Calculated properties

[PBEsol ΔSCF on r2SCAN+rVV10 geometries] (100)-oriented Si0.5Ge0.5 with a bare surface (tilted dimers, p(2×2) superstructure), surface Si atom (bonded to Si and Ge, and to 2 O of the adsorbate; 0.8 Å below the adsorbate-free surface's top heavy atom) beside reacted RuO4 (split into ORu (on Ge and Si), 2 × O (on Ge and Si) and O (on Si)), adsorbed at an areal density of 0.82/nm² (remark: its lab check passed, but had no case like this; one random arrangement of the alloy; other products may be lower): EB(Si 2p3/2) (adsorbate-free surface E_vac = 0, calibrated to one experimental line) = 104.74 eV, ΔBE(Si 2p3/2) vs. the substrate peak = 0.45 eV
[PBEsol ΔSCF on r2SCAN+rVV10 geometries] bare β-Si3N4(0001), surface Si atom (bonded to 3 N, and to C of the adsorbate; 0.2 Å below the adsorbate-free surface's top heavy atom) beside reacted HfCp(NMe2)3 (split into C11H22HfN3 (on N and Si) and H (on N)), coverage 0.67 per nm² (remark: its lab check passed, but had no case like this; the surface is metastable, as it has a lower form; other products may be lower): EB(Si 2p3/2) (adsorbate-free surface E_vac = 0, calibrated to one experimental line) = 106.03 eV, ΔBE(Si 2p3/2) vs. the substrate peak = -0.69 eV
[PBEsol ΔSCF on r2SCAN+rVV10 geometries] dehydrated amorphous SiO2 surface exposing strained silicon atoms and bearing 1.4 free OH groups per square nanometer, surface Si atom (bonded to 4 O, and to O of the adsorbate; 1.5 Å below the adsorbate-free surface's top heavy atom) beside intact adsorbed SiPh(OMe)3, adsorbed at an areal density of 0.69/nm² (remark: its lab check passed, but had no case like this; one small patch, and a learned potential made the glass; the surface is metastable, as it has a lower form; at best metastable, as a reacted form is lower): EB(Si 2p3/2) (adsorbate-free surface E_vac = 0, calibrated to one experimental line) = 109.14 eV, ΔBE(Si 2p3/2) vs. the substrate peak = 0.57 eV
[HSE06 ΔSCF on r2SCAN+rVV10 geometries] F–Si(100)(2×1) with one Si–F bond per dimer atom, Si atom (in SiH4, which has no bond to the surface; bonded to 4 H) of reacted Si2H6 (split into H4Si (with no bond to the surface) and FH2Si (with F from the slab, on Si)), adsorbed at an areal density of 0.85/nm² (remark: its lab check passed, but had no case like this; other products may be lower): EB(Si 2p3/2) (adsorbate-free surface E_vac = 0, calibrated to one experimental line) = 106.57 eV, ΔBE(Si 2p3/2) vs. the substrate peak = 0.85 eV
[r2SCAN ΔSCF on r2SCAN+rVV10 geometries] fluorinated (-111) surface of monoclinic HfO2 with 18.3 F atoms per nm², Si atom (bonded to 4 O) of intact adsorbed Si(OEt)4, adsorbed at an areal density of 0.76/nm² (remark: its lab check passed, but had no case like this; the surface is metastable, as it has a lower form; a bond of the surface opens): EB(Si 2p3/2) (adsorbate-free surface E_vac = 0, calibrated to one experimental line) = 109.71 eV
[RPBE ΔSCF on r2SCAN+rVV10 geometries] clean CoSi2(111) surface with Si–Co–Si trilayer termination, surface Si atom (bonded to 3 Co and 2 Si, and to Cl of the adsorbate; 0.1 Å below the adsorbate-free surface's top heavy atom; one of 2 alike) beside intact adsorbed SnCl4, adsorbed at an areal density of 0.91/nm² (remark: its lab check passed, but had no case like this; partly dissociated, with a bond stretched by over 18%; at best metastable, as a reacted form is lower): Si 2p3/2 core-level binding energy relative to EF (calibrated against one experimental peak) = 99.42 eV, ΔBE(Si 2p3/2) vs. the substrate peak = -0.08 eV
[r2SCAN ΔSCF on r2SCAN+rVV10 geometries] clean (001) face of TiSi2 in the C54 structure, surface Si atom (bonded to Si and 4 Ti, and to Ta of the adsorbate; 0.1 Å below the adsorbate-free surface's top heavy atom; one of 2 alike) beside reacted TaF5 (split into F4Ta (on Si and Ti) and F (on Ti)), adsorbed at an areal density of 0.64/nm² (remark: its lab check passed, but had no case like this; the thin slab distorts; the surface is metastable, as it has a lower form; other products may be lower): Si 2p3/2 core-level binding energy relative to EF (calibrated against one experimental peak) = 98.91 eV, ΔBE(Si 2p3/2) vs. the substrate peak = -0.06 eV, initial-state contribution to the Si 2p3/2 core-level shift relative to the substrate peak = -0.04 eV, final-state contribution to the Si 2p3/2 core-level shift relative to the substrate peak = -0.02 eV
[PBEsol ΔSCF on r2SCAN+rVV10 geometries] clean (0001) surface of ruthenium, Si atom (in C3H9Si; bonded to 3 C, and to 3 Ru of the surface) of the adsorbed product of the step SiMe3(NMe2) → SiMe3* + NMe2*, adsorbed at an areal density of 0.99/nm² (remark: its lab check passed, but had no case like this; the product may have lower forms): Si 2p3/2 core-level binding energy relative to EF (calibrated against one experimental peak) = 99.80 eV
[HSE06 ΔSCF on r2SCAN+rVV10 geometries] chlorinated α-Al2O3 (0001), terminal Cl at 5.1 nm⁻², bridging OH at 5.1 nm⁻², Si atom (in C4H12NSi; bonded to 2 H and N, and to 3 O of the surface) of the adsorbed product of the step O-H* + SiH2(NEt2)2 → O-SiH2(NEt2)* + HNEt2, adsorbed at an areal density of 0.73/nm² (remark: its lab check passed, but had no case like this; the product may have lower forms): EB(Si 2p3/2) (adsorbate-free surface E_vac = 0, calibrated to one experimental line) = 108.69 eV
[r2SCAN ΔSCF on r2SCAN+rVV10 geometries] bare NiSi(010), in the setting Pnma, whose b is the shortest axis, surface Si atom (bonded to 4 Ni and Si, and to Cl of the adsorbate; level with the adsorbate-free surface's top heavy atom) beside intact adsorbed GaCl3, coverage 0.89 per nm² (remark: its lab check passed, but had no case like this; the thin slab distorts; the surface is metastable, as it has a lower form; partly dissociated, with a bond stretched by over 18%; at best metastable, as a reacted form is lower): Si 2p3/2 core-level binding energy relative to EF (calibrated against one experimental peak) = 99.94 eV, ΔBE(Si 2p3/2) vs. the substrate peak = 0.37 eV, initial-state contribution to the Si 2p3/2 core-level shift relative to the substrate peak = 0.31 eV, final-state contribution to the Si 2p3/2 core-level shift relative to the substrate peak = 0.06 eV
[HSE06 ΔSCF on r2SCAN+rVV10 geometries] unterminated 4H-SiC(11-20) surface, surface Si atom (bonded to 3 C, and to O of the adsorbate; level with the adsorbate-free surface's top heavy atom) beside reacted MeOH (split into CH3O (on Si) and H (on C)), adsorbed at an areal density of 0.93/nm² (remark: other products may be lower): EB(Si 2p3/2) (adsorbate-free surface E_vac = 0, calibrated to one experimental line) = 105.37 eV, ΔBE(Si 2p3/2) vs. the substrate peak = -0.20 eV
[PBEsol ΔSCF on r2SCAN+rVV10 geometries] clean (110) surface of tantalum, Si atom (in SiH; bonded to H, and to 4 Ta of the surface) of reacted SiH4 (split into SiH (on Ta) and 3 × H (on Ta)), adsorbed at an areal density of 0.81/nm² (remark: its lab check passed, but had no case like this; other products may be lower): Si 2p3/2 core-level binding energy relative to EF (calibrated against one experimental peak) = 98.49 eV
[r2SCAN ΔSCF on r2SCAN+rVV10 geometries] clean TiN(100) surface, Si atom (bonded to 2 Cl, and to N and Ti of the surface) of intact adsorbed SiCl2, adsorbed at an areal density of 0.86/nm² (remark: its lab check passed, but had no case like this): Si 2p3/2 core-level binding energy relative to EF (calibrated against one experimental peak) = 101.18 eV